DFT results

| Crystal | Space group | System | Method | Remark | Result | experiment |
|---|---|---|---|---|---|---|
| theta-aluminium oxide | C2/m | (100) slab, thickness t = 5.7 Å | rigid-ion Morse (force field) | - | E_surf 1.70 J/m^2 | Al2O3 (phase not stated): mean surface energy 0.905 J/m² (polycrystal) |
| NiAgBi₂ | P3̄m1 | (101̄0) slab, thickness t = 11.1 Å | LDA | - | workfunction 4.23 eV | - |
| Ti₅Sn₃ | P6₃/mcm | Al dopant on a Sn site (AlSn), on 1 of 12 sublattice sites | PBEsol | - | average DOS within approximately ±0.4 eV of the Fermi level 0.904 states/eV per atom | - |
| Cs₂MgCl₄ | I4/mmm | - | HSE06 | - | theoretical energy gap 6.18 eV | - |
| Cu2ZnBr4 | P-42m | - | HLE17 | - | m_e* 0.37 m_0 | - |
| VTiSi4 | F222 | (110) surface, 6.0 Å film | PBEsol | - | E_surf 2.62 J/m^2 | - |
| Mn₃FeC₄ | Pmm2 | - | r²SCAN+rVV10 | - | ΔE_f 0.27 eV per atom | - |
| CrPtPd6 | P4/mmm | neutral Pd vacancy (site 1 of 2), 32-atom cell | HSE06 | doubtful | total spin moment per cell 8.695 Bohr magnetons | - |
| Li₂CuRhO₄ | P2/m | Al dopant on a Cu site (AlCu), on 1 of 4 sublattice sites | PBEsol | doubtful | substitutional energy -5.98 eV | - |
| KLi₂VO₄ | I4̄2m | - | PBE0 | - | theoretical energy gap 6.37 eV | - |
| LaPd₅Ag₂ | I4/mmm | (100) slab, thickness t = 6.2 Å | PBEsol | - | average DOS within approximately ±0.2 eV of the Fermi level 0.449 states/eV per atom | - |
| Ba₄SbSe₂Br | I4/mmm | neutral Br monovacancy (VBr), 32-atom simulation cell | PBEsol | - | total spin moment per cell 1 Bohr magnetons; largest local magnetic moment (spin contribution) 0.026 Bohr magnetons | - |